DFT results

| Formula | Space group | Case | Method | Remark | Result | expt. |
|---|---|---|---|---|---|---|
| Ti9Sc8ZnN18 | C2/m | (100) surface plane | DFT (r2SCAN) | - | WF 2.5 eV | - |
| KV6S8 | P-3 | - | DFT (r2SCAN) | - | calculated VBM–CBM gap 0.4 eV | - |
| NF3 | Fd-3 | (210) surface | r2SCAN+rVV10 | perhaps lowered by a distortion | specific surface energy 0.0 J/m^2 | - |
| GaScHo | Pnma | - | DFT (r2SCAN) | - | Fermi velocity 2.67 10⁵ m/s | - |
| TiNb2Se | P4/nmm | - | DFT (r2SCAN) | - | rigidity modulus 37 GPa; Young's modulus 92 GPa | - |
| GaYPr6 | P4/mmm | - | DFT (r2SCAN) | 4f levels left out | calculated VBM–CBM gap 0.0 eV | - |
| Ga8Te7Se5 | P1 | - | r2SCAN+rVV10 | - | formation enthalpy -0.5 eV atom⁻¹ | - |
| Sn2InSbO8 | C2/m | - | DFT (r2SCAN) | - | B0 198 GPa | - |
| barium molybdate | P2_1/c | - | r2SCAN+U | - | density ρ 4.77 g/cc | BaMoO4 (scheelite, I41/a): density 4.975 g/cm³ |
| cadmium metavanadate | C2/m | - | DFT (r2SCAN) | - | density ρ 4.21 g/cc; E_hull (compound itself excluded from the hull) -11 meV atom⁻¹; atomization energy per atom 5.35 eV atom⁻¹ | density 4280 kg/m³ |
| palladium disulfide | C2/c | temperature: 600, bands: hse06, doping: 19 | Boltzmann transport at a constant relaxation time (r2SCAN's bands fitted to HSE06's, with spin-orbit coupling) | - | thermopower at n = 10¹⁹ cm⁻³ and T = 600 K within the constant scattering time approximation -377 uV/K; conductivity effective mass m*c for 10¹⁹ cm⁻³ n-type doping at 600 K 0.35 mₑ; electron Fermi-surface complexity factor (carrier density 10¹⁹ cm⁻³, T = 600 K) 4.5; n-type PF_max (600 K, τ = 10 fs) 62.7 μW/(cm K²); (S²σ)_max for electron doping along the highest-PF axis (CRTA, τ = 10 fs, T = 600 K) 81.5 μW/(cm K²); ratio of the maximum n-type power factor along the best axis to the worst-axis power factor at the same carrier concentration and 600 K 2.1 | - |
| WMo2Tc3Al | P4/mmm | spin-orbit: if heavy | the Boltzmann equation for a metal (on r2SCAN's electron-phonon coupling, with PBEsol's spin-orbit correction) | - | phonon-limited electrical resistivity at 300 K (r2SCAN, including any spin-orbit correction) 21.31 uOhm cm; minimum eigenvalue of the electron-phonon resistivity tensor ρe-ph at 300 K 15.05 uOhm cm; ratio of the resistivity along the least conductive direction to that along the most conductive 8.38; r2SCAN electron mean free path at 300 K, including any spin-orbit correction 12.4 nm; electron Drude lifetime τD at T = 300 K from r2SCAN, with spin–orbit correction if any 15.4 fs; r2SCAN resistivity of a square wire of width 8 nm at 300 K, including any spin-orbit correction 25.5 uOhm cm | - |
| SrBa2Te3 | Immm | - | DFT (r2SCAN) | - | density ρ 4.92 g/cc; E_hull (compound itself excluded from the hull) 11 meV atom⁻¹; atomization energy per atom 4.20 eV atom⁻¹ | - |
| Zr2Hf4Sc8ZnN15 | I4/m | (001) surface plane | DFT (r2SCAN) | - | WF 2.0 eV | - |
| Al6HgBa4O14 | I-42m | - | DD-RSH-CAM with spin-orbit coupling | - | calculated lowest direct band-to-band transition energy minus band gap in DD-RSH-CAM 0.00 eV | - |
| Lu3HfN4 | Pm-3m | - | G0W0@r2SCAN | - | τe at 2 eV (G₀W₀) 6.6 fs; mean free path for inelastic scattering of 2 eV electrons at the G0W0 level 5.4 nm; mean free path for inelastic scattering of 5 eV electrons at the G0W0 level 1.6 nm | - |